First-principles data

Crystal; Case; Method; Remark; Result
amorphous Si₄₀O₄₀N₁₈C₁₀H₁₄ cell representing SiOCN with 11 at.% H; reaction Si-O + H2S → Si-SH + H-O of one molecule with one Si-O bond, at one 1.66 Å bond picked as typical, with the attacked Si bonded to 2 O, 1 N and 1 C, and the leaving O to 2 Si at an angle of 120° to the bond, with the molecule beside it, before it reacts; r2SCAN+rVV10; the glass is a bond-switching model; "Bader charge of the attacked Si 3.07 e; Bader charge of the leaving O -1.63 e; Bader charge of the molecule's S 0.10 e; Bader charge of the transferred H -0.03 e"
H-free amorphous silicon oxycarbide with 9 at.% C (Si₄₂C₁₀O₆₄ model); reaction Si-C + HBr → Si-Br + H-C of one molecule with one Si-C bond, at one 1.85 Å bond picked as typical, with the attacked Si bonded to 3 O and 1 C, and the leaving C to 4 Si at angles of 106°, 114° and 122° to the bond, before the molecule comes; r2SCAN+rVV10; the glass is a bond-switching model; "Bader charge of the attacked Si 3.14 e; Bader charge of the leaving C -2.75 e"
organosilicate glass (SiCOH) with CH3/Si = 1/3 (Si₃₀C₁₀O₅₅H₃₀ model); reaction Si-O + H2S → Si-SH + H-O of one molecule with one Si-O bond, no molecule present yet, one scissile bond of 1.63 Å chosen for a low-energy TS, Si to be attacked linked to 4 O, leaving-group O linked to 2 Si at 126° to that bond; r2SCAN+rVV10; the glass is a bond-switching model; "Bader charge of the attacked Si 3.26 e; Bader charge of the leaving O -1.63 e"
SiOₓ (amorphous, x = 1.5, cell formula Si₄₄O₆₆); reaction Si-O + H2 → Si-H + H-O of one molecule with one Si-O bond, at one 1.65 Å bond picked for a low product, with the attacked Si bonded to 2 O and 2 Si, and the leaving O to 2 Si at an angle of 153° to the bond, with the molecule beside it, before it reacts; r2SCAN+rVV10; the glass is a bond-switching model; "Bader charge of the attacked Si 1.60 e; Bader charge of the leaving O -1.64 e; Bader charge of the molecule's attacking H 0.02 e; Bader charge of the transferred H -0.02 e"
hydrogenated amorphous silicon carbide (a-SiC:H, 42 at.% H, Si₄₀C₄₄H₆₀ cell); reaction Si-C + HBr → Si-Br + H-C of one molecule with one Si-C bond, at one 1.88 Å bond picked for a low transition state, with the attacked Si bonded to 3 C and 1 Si, and the leaving C to 2 H and 2 Si at angles of 111°, 111° and 112° to the bond, in the product; r2SCAN+rVV10; the glass is a bond-switching model; "Bader charge of the attacked Si 1.77 e; Bader charge of the leaving C -0.73 e; Bader charge of the molecule's Br -0.68 e; Bader charge of the transferred H 0.02 e"
Si₂N₂O (amorphous); reaction Si-O + H2S → Si-SH + H-O of one molecule with one Si-O bond, at one 1.63 Å bond picked for a low transition state, with the attacked Si bonded to 3 O and 1 N, and the leaving O to 2 Si at an angle of 122° to the bond, before the molecule comes; r2SCAN+rVV10; a learned potential made the glass; "Bader charge of the attacked Si 3.19 e; Bader charge of the leaving O -1.63 e"
hydrogenated silicon-rich silicon nitride (SRN, a-SiN:H, H atomic fraction 13%) represented by Si₅₂N₅₆H₁₆; reaction Si-H + NH3 → Si-NH2 + H2 of one molecule with one Si-H bond, at one 1.48 Å bond picked for a low transition state, with the attacked Si bonded to 1 H and 3 N, and the leaving H to 1 Si, in the product; r2SCAN+rVV10; the glass is a bond-switching model; "Bader charge of the attacked Si 3.10 e; Bader charge of the molecule's N -1.70 e"
amorphous Si₂₈B₂₄N₅₄C₈H₁₀ cell representing SiBCN with 8 at.% H; reaction Si-C + CH3OH → Si-OCH3 + H-C of one molecule with one Si-C bond, one representative 1.9 Å Si–C bond, first shell of attacked Si: 3 N + 1 C, of leaving C: 2 B + 2 Si at 99°, 107° and 119° from the bond, values at the reaction saddle point; r2SCAN+rVV10; "the glass is a bond-switching model; other bonds change too; the highest of 2 saddles"; "Bader charge of the attacked Si 2.99 e; Bader charge of the leaving C -2.51 e; Bader charge of the molecule's O -1.34 e; Bader charge of the transferred H 0.38 e"